Simulation summary

| compound | symmetry | case | theory | remark | result |
|---|---|---|---|---|---|
| Ti2In3 | Fdd2 | - | DFT (PBEsol) | - | E_f -0.12 eV atom⁻¹ |
| FeNaK2Br6 | Fm-3m, No. 225 | - | PET-OMat-S (machine-learned potential) | not the ground state | lowest q = 0 optical phonon frequency ν_opt (minus sign if imaginary) -38.99 cm⁻¹ |
| Ni3In4Sn | P4mm | - | MACE-MPA-0 (machine-learned potential) | - | E_f -0.06 eV atom⁻¹ |
| GeSb2Te4 | R3m | +2.25% shear strain between [1-100] and [0001] | r2SCAN+rVV10 | - | mean NN distance 2.964 Å; shortest bond length from Ge to its first coordination sphere 2.816 Å; longest Ge–neighbour distance in the first coordination sphere 2.816 Å |
| Fr3Bi | P63/mmc | - | DFT (r2SCAN) | - | E_f -0.43 eV atom⁻¹ |
| ordered MgTe0.2Se0.8 | Immm, No. 71 | +1% equibiaxial strain in (100) | mTASK | - | m_h* (harmonic average over directions) 0.461 m_0 |
| Ta2W5 | C2/m | +3% biaxial strain in the (001) plane | DFT (r2SCAN) | - | density of electronic states g(E) within roughly 0.2 eV on either side of the Fermi level 0.400 states/eV per atom; strain energy per atom 42.07 meV atom⁻¹; average in-plane stress (σ_xx + σ_yy)/2 (tensile > 0) 13.18 GPa |
| alpha-VSr2O4 | I4/mmm, No. 139 | -1.5% biaxial strain parallel to (100), zero out-of-plane strain | DFT-LDA | - | density of electronic states g(E) within roughly 0.2 eV on either side of the Fermi level 0.321 states/eV per atom; degree of spin polarisation around E_F 78.51 %; largest on-site spin moment 0.651 μB |